Within harmonic transition-state theory on RPBE//rev-vdW-DF2, the reaction RhF6* → RhF5* + F* on Si-terminated MnP-type RhSi(011) (axes b < a < c) precovered with 7.6 CH3 per nm² (1.58 nm² cell) (remark: the layer rearranges into a higher form than its reference, and a lower one may exist; the search may have missed a lower arrangement of the layer; any barrier to entering the layer is left out; may be too fast, as any rise to the separated fragments isn't counted) is found to have a log10 γ (reaction probability per gas-phase collision with the surface, no blocking by the layer, 300 °C) of 0.0.
Within rev-vdW-DF2, the reaction CH3* → CH2* + H* on Ru/Si-terminated CsCl-type RuSi(110) precovered with 8.2 CH3 per nm² (0.97 nm² cell) (remark: this method missed its lab check on clean surfaces' barriers; the surface itself rearranges; the layer rearranges into a higher form than its reference, and a lower one may exist) is found to have an energy barrier for the surface reaction from the adsorbed initial state of 0.34 eV, an activation barrier for the back reaction starting from separately adsorbed products of 0.48 eV and a transition-state destabilization relative to the clean surface, both energies referenced to the gas (positive = less stable) of 0.56 eV.